DFT results

gas-phase ion-pair formation e⁻ + W(CO)4(py) → W(CO)3(py)⁻ + CO⁺ + e⁻, py: pyridine / r2SCAN-D4//ωB97X-D3(BJ) (remark: not checked against measurements) / thermochemical reaction threshold ΔE(0 K) 13.94 eV